Computed values

amorphous InGaZnO4, O atom (bonded to 1 In, 1 Ga and 1 Zn; 2.61 Å from the defect) at an O vacancy holding two H (charge +2; as one H on metal and a hydroxyl; the missing O was bonded to 2 In, 1 Ga and 1 Zn; nearest metals In at 2.0 Å, Zn at 2.1 Å, Ga at 2.3 Å, In at 2.8 Å and Zn at 3.2 Å) / LAK on r2SCAN geometries (remark: such values missed their lab check; a learned potential made the glass) / quadrupole coupling C_Q of ¹⁷O: 4.14 MHz
amorphous In-Zn oxide (In:Zn = 1:5), O atom (bonded to 1 In and 3 Zn; 3.59 Å from the defect) at interstitial H (charge +1; as a hydroxyl; nearest metals Zn at 2.4 Å, In at 2.8 Å, Zn at 2.8 Å, Zn at 2.8 Å and In at 2.9 Å) / r2SCAN (remark: such values missed their lab check; a learned potential made the glass; includes a lasting rearrangement of the glass) / quadrupole coupling C_Q of ¹⁷O: 1.46 MHz / field-gradient asymmetry η: 0.51
amorphous In-Ga-Zn-O (In:Ga:Zn = 5:1:3), O atom (bonded to 2 In and 1 Zn at 1.98 to 2.12 Å), quenched, defect-free, sample ID 4 / LAK on r2SCAN geometries (remark: such values missed their lab check; a learned potential made the glass) / quadrupole coupling C_Q of ¹⁷O: 5.17 MHz
amorphous In-Ga-Zn-O (In:Ga:Zn = 1:3:6), O atom (bonded to 1 In and 2 Zn; 2.76 Å from the defect) at interstitial H (charge +1; as a hydroxyl; nearest metals Ga at 2.3 Å, Zn at 2.5 Å, In at 2.6 Å, In at 2.9 Å and Ga at 2.9 Å) / LAK on r2SCAN geometries (remark: such values missed their lab check; a learned potential made the glass) / quadrupole coupling C_Q of ¹⁷O: 5.32 MHz
amorphous In-Ga-Zn-O (In:Ga:Zn = 3:1:1), O atom (bonded to 3 In; 2.71 Å from the defect) at interstitial H (charge -1; as H on metal; nearest metals In at 1.8 Å, In at 2.2 Å, Ga at 2.6 Å, In at 2.8 Å and In at 3.4 Å) / LAK on r2SCAN geometries (remark: such values missed their lab check; a learned potential made the glass; usually not the lowest form at this charge; includes a lasting rearrangement of the glass) / quadrupole coupling C_Q of ¹⁷O: 3.31 MHz
amorphous In-Ga-Zn-O (In:Ga:Zn = 2:1:1), O atom (bonded to 1 In and 2 Ga; 3.80 Å from the defect) at an O vacancy holding one H (charge -1; as H on metal; the missing O was bonded to 1 In, 1 Ga and 1 Zn; nearest metals In at 2.2 Å, In at 2.6 Å, Ga at 3.3 Å, Zn at 3.6 Å and Ga at 3.8 Å) / HSE06 on r2SCAN geometries (remark: such values missed their lab check; a learned potential made the glass; it may ionize in a larger cell; metals trap two of the electrons, and in HSE06 such forms are almost never as stable as charge +1; includes a lasting rearrangement of the glass) / quadrupole coupling C_Q of ¹⁷O: 6.05 MHz
amorphous Ga-Zn oxide (Ga:Zn = 1:2), O atom (bonded to 2 Ga and 1 Zn at 1.84 to 1.96 Å), defect-free, quenched sample 1 / r2SCAN with semicore states (remark: such values missed their lab check; a learned potential made the glass) / quadrupole coupling C_Q of ¹⁷O: 4.78 MHz
amorphous In-Zn oxide (In:Zn = 5:1), O atom (bonded to 3 In; 2.70 Å from the defect) at an O vacancy (charge 0; the missing O was bonded to 3 In; nearest metals In at 1.9 Å, In at 2.5 Å, In at 2.5 Å, In at 3.1 Å and In at 3.3 Å) / r2SCAN (remark: such values missed their lab check; a learned potential made the glass; it may ionize in a larger cell) / quadrupole coupling C_Q of ¹⁷O: 3.97 MHz / field-gradient asymmetry η: 0.52
amorphous In-Ga-O with In:Ga = 1:2, O atom (bonded to 2 In and 2 Ga; 2.43 Å from the defect) at an O vacancy (charge +2; the missing O was bonded to 1 In and 2 Ga; nearest metals In at 1.9 Å, Ga at 2.0 Å, Ga at 2.1 Å, In at 3.3 Å and In at 3.4 Å) / LAK on r2SCAN geometries (remark: such values missed their lab check; a learned potential made the glass; includes a lasting rearrangement of the glass) / quadrupole coupling C_Q of ¹⁷O: -1.42 MHz
amorphous In-Ga-Zn oxide (In:Ga:Zn = 1:1:2), O atom (bonded to 1 In, 1 Ga and 1 Zn; 3.32 Å from the defect) at interstitial H (charge +1; as a hydroxyl; nearest metals Zn at 2.5 Å, Zn at 2.6 Å, In at 2.8 Å, Zn at 2.8 Å and Zn at 2.9 Å) / r2SCAN (remark: such values missed their lab check; a learned potential made the glass) / quadrupole coupling C_Q of ¹⁷O: 4.37 MHz / field-gradient asymmetry η: 0.73
amorphous In-Ga-Zn-O (In:Ga:Zn = 2:1:2), O atom (bonded to 3 In and 1 Zn; 3.44 Å from the defect) at interstitial H (charge +1; as a hydroxyl; nearest metals In at 2.5 Å, In at 2.7 Å, In at 2.8 Å, Zn at 2.8 Å and In at 2.9 Å) / r2SCAN (remark: such values missed their lab check; a learned potential made the glass; includes a lasting rearrangement of the glass) / quadrupole coupling C_Q of ¹⁷O: 1.61 MHz / field-gradient asymmetry η: 0.36
amorphous In-Ga-O with In:Ga = 1:5, O atom (bonded to 2 In and 1 Ga; 3.62 Å from the defect) at interstitial H (charge +1; as a hydroxyl; nearest metals Ga at 2.4 Å, Ga at 2.5 Å, In at 2.7 Å, Ga at 2.8 Å and Ga at 3.0 Å) / HSE06 on r2SCAN geometries (remark: such values missed their lab check; a learned potential made the glass) / quadrupole coupling C_Q of ¹⁷O: 6.12 MHz
amorphous In-Ga-Zn-O (In:Ga:Zn = 4:2:3), O atom (bonded to 1 In, 1 Ga and 1 Zn; 3.99 Å from the defect) at an O vacancy holding one H (charge +1; as H on metal; the missing O was bonded to 3 In and 1 Zn; nearest metals In at 1.9 Å, Zn at 2.0 Å, In at 2.5 Å, In at 3.1 Å and Zn at 3.5 Å) / r2SCAN (remark: such values missed their lab check; a learned potential made the glass) / quadrupole coupling C_Q of ¹⁷O: 4.21 MHz / field-gradient asymmetry η: 0.46
amorphous In-Ga-Zn-O (In:Ga:Zn = 3:2:1), O atom (bonded to 1 In and 2 Ga; to 2 In and 1 Ga without the defect; 1.73 Å from the defect) at interstitial H (charge -1; as a hydroxyl; nearest metals Ga at 2.4 Å, Zn at 2.6 Å, In at 2.7 Å, Ga at 2.8 Å and In at 2.9 Å) / LAK on r2SCAN geometries (remark: such values missed their lab check; a learned potential made the glass; it may ionize in a larger cell; metals trap two of the electrons, and in HSE06 such forms are almost never as stable as charge +1) / quadrupole coupling C_Q of ¹⁷O: -2.73 MHz
amorphous In-Zn-O with In:Zn = 1:2, O atom (bonded to 2 In and 2 Zn at 1.92 to 2.20 Å), quenched, defect-free, sample ID 2 / r2SCAN with semicore states (remark: such values missed their lab check; a learned potential made the glass) / quadrupole coupling C_Q of ¹⁷O: -3.90 MHz
Ga$_{2}$O$_{3}$ in the amorphous phase, O atom (bonded to 3 Ga; 3.96 Å from the defect) at interstitial H (charge -1; as H on metal; nearest metals Ga at 1.6 Å, Ga at 2.1 Å, Ga at 2.8 Å, Ga at 2.8 Å and Ga at 3.5 Å) / HSE06 on r2SCAN geometries (remark: such values missed their lab check; a learned potential made the glass; usually not the lowest form at this charge) / quadrupole coupling C_Q of ¹⁷O: 6.17 MHz